First-principles data

* amorphous Si3N4 with 4.3 NH2 and 4.3 NH per nm², HfCl4 adsorbed on a full inhibitor layer of 1,2,4-triazole (bound by triazole + NH2* → C2H2N3* + NH3; 3.4 per nm²), less one molecule per cell,, 1.16 nm² cell: rev-vdW-DF2//r²SCAN+rVV10 (remark: not checked against measurements; one patch of a glass that a learned potential made; the slab has a lower form) adsorption energy for molecular (undissociated) adsorption, negative if favorable -1.80 eV